DFT results

When In2TiS5 (P-1) is calculated with G0W0 from r2SCAN, the holes' onset of fast impact ionisation by G0W0 is 3.0 eV, the lifetime of electrons 15 eV above the conduction bottom by G0W0 is 0.54 fs and the calculated band gap by G0W0, as the ionisation rates use it is 1.62 eV.